DFT results

GGA-PBEsol predicts that Ti on Al's site in wurtzite AlN (space group P63mc) (neutral, 1 unpaired electron) (remark: the force constants are rough; sensitive to a small gap between the defect's levels) has a stretching force constant between Ti and N (the nearest N) of 11.9 eV/Å², a stretching force constant between Ti and N (the 2nd to 3rd nearest N) of 7.2 eV/Å² and a stretching force constant between Ti and N (the 4th nearest N) of 6.9 eV/Å².